When AgNCO (space group Cmcm) is calculated with r2SCAN+rVV10, the Voigt–Reuss–Hill shear modulus is 6.12 GPa, the VRH Young's modulus is 17.13 GPa and the Hill-averaged Poisson ratio is 0.400.
When pyrite platinum diphosphide is calculated with optB88-vdW, the Voigt–Reuss–Hill shear modulus is 118.5 GPa, the VRH Young's modulus is 287.9 GPa, the C11 is 384.9 GPa, the C12 is 59.21 GPa and the C44 is 95.65 GPa.
When Fe2Ir5 (space group Immm) is calculated with MACE-MPA-0 (machine-learned potential) (remark: not the ground state), the Voigt–Reuss–Hill shear modulus is 172.2 GPa, the VRH Young's modulus is 436.6 GPa, the Hill-averaged Poisson ratio is 0.268, the longitudinal sound velocity v_l (polycrystalline) is 5.430 km/s, the polycrystalline shear wave velocity is 3.058 km/s and the Debye temperature derived from elastic moduli is 422.1 K.
We ran r2SCAN on Na2SiMoN4 (space group I-4) and found that its Voigt–Reuss–Hill shear modulus is 49.22 GPa, its VRH Young's modulus is 123.8 GPa, its C11 is 160.5 GPa, its C12 is 32.28 GPa and its C13 is 66.16 GPa.
We ran r2SCAN+rVV10 on WOF4 (space group C2/c) and found that its Voigt–Reuss–Hill shear modulus is 7.93 GPa, its VRH Young's modulus is 20.45 GPa and its Hill-averaged Poisson ratio is 0.289.
When V4Co (space group Fmmm) (at 12 GPa) is calculated with MACE-MPA-0 (machine-learned potential), the Voigt–Reuss–Hill shear modulus is 67.64 GPa, the VRH Young's modulus is 185.8 GPa, the Hill-averaged Poisson ratio is 0.374, the longitudinal sound velocity v_l (polycrystalline) is 6.804 km/s, the polycrystalline shear wave velocity is 3.056 km/s and the Debye temperature derived from elastic moduli is 447.7 K.
We ran EAM (force field) on TaW6Cu (space group P4/mmm) and found that its Voigt–Reuss–Hill shear modulus is 123.9 GPa, its VRH Young's modulus is 318.5 GPa, its C11 is 419.7 GPa, its C12 is 151.3 GPa, its C13 is 175.1 GPa and its C33 is 388.6 GPa.
When Sr2Co2CP2 (space group C2/m) is calculated with PET-OMat-S (machine-learned potential), the Voigt–Reuss–Hill shear modulus is 35.81 GPa, the VRH Young's modulus is 92.64 GPa, the Hill-averaged Poisson ratio is 0.294, the longitudinal sound velocity v_l (polycrystalline) is 4.986 km/s, the polycrystalline shear wave velocity is 2.695 km/s and the Debye temperature derived from elastic moduli is 343.9 K.
We ran PET-OMat-S (machine-learned potential) on ScZr4Tl5 (space group P4/mmm) and found that its Voigt–Reuss–Hill shear modulus is 37.53 GPa, its VRH Young's modulus is 97.16 GPa, its C11 is 125.3 GPa, its C12 is 46.20 GPa, its C13 is 62.96 GPa and its C33 is 114.2 GPa.
When EuMgAl3 (space group I-4m2) is calculated with SevenNet-0 (machine-learned potential), the Voigt–Reuss–Hill shear modulus is 15.90 GPa, the VRH Young's modulus is 42.87 GPa, the C11 is 56.09 GPa, the C12 is 37.81 GPa, the C13 is 41.22 GPa and the C33 is 79.03 GPa.
When ZnInPSe (space group R3m) is calculated with MACE-MPA-0+D3(BJ) (machine-learned potential), the Voigt–Reuss–Hill shear modulus is 25.07 GPa, the VRH Young's modulus is 66.93 GPa, the C11 is 106.8 GPa, the C12 is 50.36 GPa, the C13 is 42.42 GPa and the C33 is 123.6 GPa.
When LuVPO (space group Pmma) (on the lattice of LuVAsO) is calculated with PBEsol, the Voigt–Reuss–Hill shear modulus is 25.28 GPa, the VRH Young's modulus is 68.98 GPa, the largest single-site spin moment (m_max) is 1.745 μ_B, the Hill-averaged Poisson ratio is 0.364, the longitudinal sound velocity v_l (polycrystalline) is 4.243 km/s and the polycrystalline shear wave velocity is 1.959 km/s.
We ran PET-OMAD-S (machine-learned potential) on In6GaP6Sb (space group R3m) and found that its Voigt–Reuss–Hill shear modulus is 28.26 GPa, its VRH Young's modulus is 73.22 GPa, its C11 is 99.53 GPa, its C12 is 40.94 GPa, its C13 is 34.72 GPa and its C33 is 118.3 GPa.
When Pd8HgGe2 (space group C2/m) is calculated with MACE-MPA-0 (machine-learned potential), the Voigt–Reuss–Hill shear modulus is 37.03 GPa, the VRH Young's modulus is 100.8 GPa, the Hill-averaged Poisson ratio is 0.361, the longitudinal sound velocity v_l (polycrystalline) is 3.886 km/s, the polycrystalline shear wave velocity is 1.813 km/s and the Debye temperature derived from elastic moduli is 241.0 K.
When Mo3Ru4Co (space group Cmm2) is calculated with MACE-MPA-0 (machine-learned potential), the Voigt–Reuss–Hill shear modulus is 96.33 GPa, the VRH Young's modulus is 255.9 GPa, the Hill-averaged Poisson ratio is 0.328, the longitudinal sound velocity v_l (polycrystalline) is 5.864 km/s, the polycrystalline shear wave velocity is 2.965 km/s and the Debye temperature derived from elastic moduli is 408.4 K.
We ran LDA on IrTeBr (space group P3m1) and found that its Voigt–Reuss–Hill shear modulus is 20.50 GPa, its VRH Young's modulus is 52.07 GPa, its C11 is 126.5 GPa, its C12 is 44.17 GPa and its C13 is 24.08 GPa.